DFT results

## LaNiN [P42/mmc], Pd substituting for Ni, 12.5% Pd
r2SCAN meta-GGA results
lattice parameter c: 7.200 angstrom
⟨d_NN⟩ (dopant site, 2-fold coordination): 1.999 angstrom
per-atom volume change ΔV/V_0: 1.524 %

## monoclinic Fe8Mg3Nb [Cm], Fe-site Cu (Cu_Fe) (site 3 of 4), 1 out of 24
DFT (PBEsol) results
N(E) within ~0.4 eV of E_F: 0.919 states/eV per atom
spin polarization around the Fermi energy: -7.61 %
net spin magnetic moment per cell: 34.62 μ_B
max. atomic spin moment m_s: 1.791 μ_B

## orthorhombic Cd4HgS4Se [Imm2]
TM results
direction-averaged hole mass m_h (harmonic mean): 0.261 m0

## cubic CoMgRhSi [F-43m], neutral Mg on the Co site (Mg_Co), 32 atoms per supercell
PBEsol+DMFT results
highest long-lived on-site d-electron moment in the paramagnetic (PM) phase: 0.260 μ_B
largest equal-time local magnetic moment of any d shell: 1.343 μ_B

## monoclinic Cl4HgIn2Pb [C2/m], (010) facet, film 4.3 angstroms in thickness
PET-OMat-S (machine-learned potential) results
surface formation energy: 0.10 J/m²

## monoclinic SrZrO3 (strontium zirconate) [C2/c], (110) facet, film 11.1 angstroms in thickness
r²SCAN+D3(BJ) results
VBM depth below vacuum: 4.90 eV

## cubic AtH4N [P-43m], (110) facet, film 15.4 angstroms in thickness
HSE06 hybrid DFT results
electron affinity (EA): 2.27 eV

## rhombohedral FeLa2NaO6 [R-3], La-site Ti (Ti_La), 1 out of 6
HSE06 hybrid DFT results
theoretical energy gap between occupied and unoccupied states: 2.019 eV
net spin magnetic moment per cell: 8 μ_B
max. atomic spin moment m_s: 2.755 μ_B